{"formula": "trigonal Mg4Nb2O9", "sg": "P-3c1, no. 165", "xc": "DFT (r2SCAN)", "optical permittivity ε_opt": 3.80}
{"formula": "Ca2AlNbO6", "sg": "P21/c", "xc": "DFT (r2SCAN)", "optical permittivity ε_opt": 4.24}